1. InAlP2 (P-4m2) with Sn on 6.25% of the In sites (6.8×10²⁰ cm⁻³), ordered alloy, periodic array of neutral dopants, at the undoped r2SCAN lattice, no spin-orbit coupling: r2SCAN meta-GGA (remark: not checked against measurements; its carriers are neither clearly free nor bound) share of the conduction band edge on Sn 6.1 %, spin splitting of the conduction band edge (minority minus majority) 0.011 eV